Formula	Symmetry	Case	Functional	Remark	Result
(11-20) GaAl3AsSb3 surface	P3m1, #156	4.3 Å film	MACE-MPA-0 (machine-learned potential)	-	surface energy 0.43 J m⁻²
Ga8TeSe7	P1, #1	Cl substituting for Se (Cl_Se) (site 3 of 7), 1 in 14	r2SCAN+D3(BJ)	doubtful: the moment doesn't fit the electron count, so bands are partly filled on this k-mesh	total spin magnetic moment of the cell 0.778 μ_B; largest local spin magnetic moment μ_spin 0.108 μ_B
Ir2CuZn5	I4/mmm, #139	Rh substituting for Ir (Rh_Ir), 1 in 8	r2SCAN-L	doubtful: it includes the strain energy of another functional's geometry	substitution energy E_sub -0.47 eV
(10-10) K4ZnSb2 surface	R-3m, #166	8.6 Å film	DFT-HSE06	-	electron affinity (EA) 1.71 eV
Pd4Au3In2	C2/m	(001) surface, 8.3 Å film	WC	doubtful: it includes the strain energy of another functional's geometry	surface energy 1.36 J m⁻²
SrAg7Zn5	C2, #5	neutral Ag self-interstitial (Ag_i), 26-atom cell, from the pure elements	DFT-HSE06	doubtful: it includes the strain energy of another functional's geometry	formation energy 2.04 eV
CoPdNi4	Cmmm, #65	-	DFT-r2SCAN	doubtful: the cell isn't fully relaxed	D(E) averaged from about 0.4 eV below to about 0.4 eV above E_F 1.075 states/eV per atom; spin polarization P close to the Fermi level -74.78 %; largest local spin magnetic moment μ_spin 2.114 μ_B
Pt2Ni5Ga2	C2/m, #12	-	HSE12s	-	calculated energy gap 0.00 eV
(100) Li2SrAsH surface	Cmcm, #63	8.4 Å film	r2SCAN+SOC	-	ionization potential 3.87 eV
Zr7C3N4	Cm, #8	B substituting for C (B_C) (site 2 of 3), 1 in 9	DFT-r2SCAN	-	D(E) averaged from about 0.4 eV below to about 0.4 eV above E_F 0.227 states/eV per atom
karrooite (MgTi2O5)	Cmcm	In substituting for Mg, 1 in 6	r2SCAN+rVV10	doubtful: it includes the strain energy of another functional's geometry	substitution energy E_sub 3.88 eV
MgLaAg	P-62m, #189	-	PET-OMat-S (machine-learned potential)	-	average volume per atom 26.4 Å3/atom
(11-20) Hf2CoCuGe2 surface	P3m1, #156	6.1 Å film	DFT-PBEsol	-	D(E) averaged from about 0.2 eV below to about 0.2 eV above E_F 0.693 states/eV per atom; spin polarization P close to the Fermi level -8.00 %; largest local spin magnetic moment μ_spin 0.611 μ_B
(001) orthorhombic BaCu2Se2 surface	-	5.3 Å film	HSE12s	-	electron affinity (EA) 2.59 eV
Sc5InAl2	I4/mcm, #140	neutral vacant Sc site (Va_Sc) (12-fold site), 32-atom cell, from the pure elements	DFT-HSE06	doubtful: it includes the strain energy of another functional's geometry	formation energy 2.34 eV
double perovskite MgLa2ZrO6	-	Sr substituting for La (Sr_La), 1 in 8	r2SCAN+D3(BJ)-ATM	-	total spin magnetic moment of the cell 0.966 μ_B; largest local spin magnetic moment μ_spin 0.061 μ_B
(110) NbRu5Si4 surface	P4/mmm, #123	8.2 Å film	optB88-vdW	-	D(E) averaged from about 0.2 eV below to about 0.2 eV above E_F 0.539 states/eV per atom
PdZrMoSe6	Cm, #8	-	rVV10	-	D(E) averaged from about 0.2 eV below to about 0.2 eV above E_F 0.286 states/eV per atom
Lu3TeSe2H3	R32, #155	-	PET-OMAD-S (machine-learned potential)	-	polycrystalline transverse sound velocity 2.181 km/s; Debye temperature Θ_D from the average sound velocity 286.5 K
UNiPt4	F-43m	-	r2SCAN-L	doubtful: it includes the strain energy of another functional's geometry	alloy formation enthalpy from the F-43m parent compounds UPt5 and UNi5 97.87 meV/atom
(100) ZrCoGe surface	Pnma, #62	13.0 Å film	DFT-HSE06	-	work function Φ 4.68 eV
Co2TeO3Cl2	P21/m, #11	isolated sheet, 1 layer	HISS	-	ionization potential 8.76 eV
Y6GeP2Se3	P-1, #2	neutral vacant Se site (Va_Se) (site 2 of 2), 36-atom cell, from the pure elements	BEEF-vdW	doubtful: it includes the strain energy of another functional's geometry	formation energy 4.24 eV
(100) La2Rh2In3 surface	C2/m, #12	14.1 Å film	DFT-PBEsol	-	work function Φ 3.35 eV